{"compound": "Si(100)-(2×1) with H-Si-Si-H surface dimers", "system": "reaction Si-H* + VO(OiPr)3 → Si-VO(OiPr)2* + iPrOH (ligand exchange on a hydrogen-ended surface), 1.18 nm² surface cell", "method": "HSE06-D3(BJ)//r2SCAN+rVV10", "remark": "not checked against measurements", "adsorption energy before reaction (negative if bound) [eV]": -0.87, "overall reaction energy, from separated reactants to separated products [eV]": 0.23, "E_rxn at the most stable site found (separated products vs. separated reactants) [eV]": 0.07, "reaction energy ΔE, separated reactants → adsorbed products (before desorption) [eV]": 0.04, "desorption energy of the gaseous product [eV]": 0.19}